HSE06 predicts that Pb2PtS6 in C2/m (remark: doubtful: the gap is so narrow that the bands may be crossed or inverted) has a computed VBM–CBM gap of 0.11 eV.

HSE06 predicts that Ti3In in Pm-3m has a mean atomic volume of 17.9 Å3/atom.

MACE-MPA-0 (machine-learned potential) gives ordered Sc2Hf0.5Ti0.5In3 in I4/mmm a heat of formation of -0.33 eV per atom.

MACE-MPA-0 (machine-learned potential) gives Ca2PSb2 in Immm a mean atomic volume of 26.3 Å3/atom.

r2SCAN+rVV10 gives ordered MoNi2Al1.5Ga1.5 in I4/mmm a heat of formation of -0.36 eV per atom.

AM05 gives 312 MAX phase Ti3C2Ge ((0001) biaxial strain, ε = -0.8%) a DOS within ~0.4 eV of EF of 0.316 states/eV per atom.

PBEsol gives ordered Cd0.4Zn0.6Te in I-4m2 (strained +2.4% in shear between [100] and [001]) a strain energy Es of 1.390 meV atom⁻¹ and a shearing stress of 0.613 GPa.

PBEsol gives In4GaAlP6 in P3m1 a CBM effective mass of 0.11 m0.